Calculated properties

Calculations on Ba₂Sc₂Au₂TeSe₅ (Pm) with r²SCAN (remark: doubtful: the cell and its end members may not have kept one structure) yield a formation energy referenced to the P21/m phases of BaScAuTe₃ and BaScAuSe₃ of 35.87 meV per atom.